According to DFT-r2SCAN, Co→Ni substitution (Co in place of Ni) at the Σ3 (111)[1-10] symmetric tilt GB in CsCl-structure NiAl (on a Ni site at a distance of 1.2 Å from the grain boundary plane, 1 solute atom per 0.57 nm² of boundary) (remark: not checked against measurements) has an impurity segregation energy with respect to a substitutional lattice site in bulk NiAl (negative if bound) of 0.27 eV.